Calculated properties

Q: What does r²SCAN give for a neutral Ti vacancy (site 1 of 2) in HfZrTi2N4 in I-4m2 (32-atom cell)?
A: The average DOS within approximately ±0.4 eV of the Fermi level is 0.350 states/eV per atom.